DFT results

We ran RPBE on a (111)-oriented surface of Co₇Mg₄P₆ (Im3̄m) and found that its O adsorption energy (RPBE) is -0.05 eV, its *CO adsorption energy ΔE from RPBE is -1.48 eV and its relative adsorption energy E_ad(O) − E_ad(CO) at the RPBE level is 1.43 eV.
When SmPd2Pb (P63/mmc) is calculated with r2SCAN meta-GGA, the B_0 is 103 GPa.
We ran HSE06 hybrid DFT on LuGd₇Si₆O₂₄ (R3) (remark: the magnetic order is undecided) and found that its magnetic moment per atom is 0.18 μB per atom.
We ran r2SCAN meta-GGA on the (212) surface of CoPt2Zn (P4/mmm) and found that its surface energy is 1.76 J m⁻².
When the (010) surface of Cs2SiP2 (Ibam) is calculated with r2SCAN+rVV10, the surface energy is 0.22 J m⁻².
We ran r2SCAN+rVV10 on La₃₈As₃₁Te₁₀ (C2/m) and found that its magnetic moment per atom is 0.00 μB per atom.
We ran PET-MAD on a (100)-oriented surface of PdNbTa₁₀ (P4/mmm) and found that its E_ads(H₂O, molecular) (MLIP energies and geometries) is -0.91 eV.
When a (101̄)-oriented surface of CaSrLi₃PN₄ (P2₁) is calculated with r2SCAN meta-GGA, the surface energy is 0.87 J m⁻².